Computed values

Task: estimate the RPBE result for Cu at the Σ9 (114)[1-10] symmetric tilt grain boundary in bcc W (one solute atom per 0.85 nm²) (remark: the same calculation in r2SCAN missed its lab check).
Answer: E$_{seg}$,min (from a bulk W substitutional site, negative if bound) -1.02 eV